| compound | space group | method | result |
|---|---|---|---|
| Sc2Ru5GaB2 | P4/mbm | r²SCAN | real permittivity ε′ at 633 nm -0.23; Im(ε) at 633 nm 12 |
| tetragonal gadolinium niobate | - | r²SCAN | 2p orbital population per O atom (occupied states) 4.8; mean energy of the filled oxygen 2p states measured from the valence band edge -2.04 eV |
| Mg2RhSi2 | P4/mbm, no. 127 | r²SCAN | lightness in the CIE L*a*b* color space 74; CIE a* 1; b* (CIELAB color) -1; C* value in CIELAB color space 1 |
| CrCoP2 | P2_1/m, no. 11 | r²SCAN | stiffness matrix element C46 6.6 GPa |